DFT results

According to r²SCAN+rVV10, Ti-site Fe in Li2TiF6 [P4_2/mnm, #136] (site fraction 1/4) has a substitutional energy of 7.58 eV.

At the SevenNet-0+D3(BJ) (machine-learned potential) level, Sn-site Ga in 2H-SnS2 [P-3m1, #164] (site fraction 1/9) shows a substitutional energy of 0.17 eV.

At the MACE-MPA-0 (machine-learned potential) level, Mg-site In in MgMnTe2 [P-4m2, #115] (site fraction 1/8) shows a substitutional energy of 1.23 eV.

At the r²SCAN+D3(BJ)-ATM level, S-site As in MoSSe [R3m, #160] (biaxially strained by -3% in the ordered crystal's own (0001) plane, 1 out of 12) shows a substitutional energy of 2.35 eV.

At the PET-OMat-S (machine-learned potential) level, Ta-site Lu in TaNbSSe3 [P3m1, #156] (site fraction 1/4) (remark: doubtful: it includes the strain energy of another functional's geometry) shows a substitutional energy of -0.44 eV.

At the PBE level, Se-site Sb in Pb2SSe [R-3m, #166] (site fraction 1/7) (remark: doubtful) shows a substitutional energy of 1.77 eV.

According to PBE, Al-site Hg in Ti4AlGeC2 [P-6m2, #187] (biaxially strained by -1.2% in the ordered crystal's own (0001) plane, 1 out of 4) has a substitutional energy of 0.66 eV.

At the PBE level, Si-site B (site 1 of 2) in HfZrSi2O8 [I-4, #82] (site fraction 1/4) shows a substitutional energy of 4.05 eV.